Crystal & System & Theory & Remark & Result \\
\hline
pristine NiAl (110) facet & surface Ni atom (bonded to H, 6 Al and 4 Ni; 0.2 Å below the adsorbate-free surface's top heavy atom; one of 2 alike) beside reacted SiH(NMe2)3 (split into C6H18N3Si (on Al and Ni) and H (on Ni)), surface coverage 1.08 nm⁻² & r2SCAN+rVV10 & other products may be lower & Ni-H bond distance 1.67 angstrom; minimum bond distance r_min(Ni–Al) 2.37 angstrom; d_max(Ni–Al) 2.54 angstrom; shortest Ni–Ni bond 2.68 angstrom; largest bonded Ni–Ni distance 2.91 angstrom \\
clean (010)-oriented NiSi surface (Pnma convention, b shorter than a and c) & surface Ni atom (bonded to H and 5 Si, and to Si of the adsorbate; 0.2 Å above the adsorbate-free surface's top heavy atom) beside intact adsorbed SiH2(NMe2)2, surface coverage 0.89 nm⁻² & r2SCAN+rVV10 & the thin slab distorts; the surface is metastable, as it has a lower form & Ni-H bond distance 1.60 angstrom; minimum bond distance r_min(Ni–Si) 2.37 angstrom; d_max(Ni–Si) 2.61 angstrom; Ni(surface)-Si(adsorbate) bond distance 2.28 angstrom \\